monoclinic C9H6Cd2Cl3N7 [P2_1] by r2SCAN+rVV10 → cadmium 4d occupation number per atom 10, centroid of the occupied Cd 4d PDOS (E_VBM = 0) -6.52 eV, carbon 2p occupation number per atom 2.7, centroid of the occupied C 2p PDOS (E_VBM = 0) -4.90 eV, nitrogen 2p occupation number per atom 3.4, centroid of the occupied N 2p PDOS (E_VBM = 0) -4.54 eV